{"compound": "bare Co(0001) slab", "system": "surface Co atom (bonded to 9 Co, and to O of the adsorbate; 0.1 Å above the adsorbate-free surface's top heavy atom; one of 2 alike) beside intact adsorbed EtCOOH, surface concentration Γ = 1.19 nm⁻²", "method": "RPBE ΔSCF on r2SCAN+rVV10 geometries", "remark": "its lab check passed, but had no case like this; about the mean of a spin-split line", "ΔBE(Co 2p3/2) vs. the substrate peak [eV]": -0.25}
{"compound": "Ir(111) with a quarter monolayer of O adsorbed at fcc hollows in a (2×2) pattern", "system": "Co atom (bonded to H, 5 C and Co) of intact adsorbed dicobalt hexacarbonyl tert-butylacetylene, surface concentration Γ = 0.98 nm⁻²", "method": "r2SCAN ΔSCF on r2SCAN+rVV10 geometries", "remark": "not checked against measurements; at best metastable, as a reacted form is lower; less sure for a transition metal in a compound", "core-level Co 2p3/2 binding-energy shift (relative to Co bonded to 5 C and Co in gaseous CCTBA, after adding the adsorbate-free surface's work function) [eV]": -1.32, "initial-state part of the Co 2p3/2 shift (relative to Co bonded to 5 C and Co in gaseous CCTBA, after adding the adsorbate-free surface's work function) [eV]": 0.87}
{"compound": "bare Ru(0001)", "system": "Co atom (bonded to 10 C) of intact adsorbed CoCp2, coverage 0.99 per nm²", "method": "PBEsol ΔSCF on r2SCAN+rVV10 geometries", "remark": "not checked against measurements; may be in another magnetic state; less sure for a transition metal in a compound", "core-level Co 2p3/2 binding-energy shift (relative to Co bonded to 7 C in gaseous CoCp(CO)2, after adding the adsorbate-free surface's work function) [eV]": -2.97}